Compound; Space group; System; Functional; Result
InO; I4/mmm; +1% biaxial strain in the (001) plane; r2SCAN meta-GGA; strain normal to the (001) plane -0.685 %
trigonal Pb2Cd2STe3; P3m1; -; GGA-PBEsol; volume 36.8 Å³/atom